{"formula": "gas-phase metathesis reaction between Sn(N(CH₃)₂)4 and SiH₂Cl₂ yielding Sn(N(CH₃)₂)3Cl plus SiH₂ClN(CH₃)₂", "xc": "PW6B95-D3(BJ)//ωB97X-D3(BJ)", "remark": "not checked against measurements", "enthalpy of reaction at 298 K [kJ mol⁻¹]": -78.8}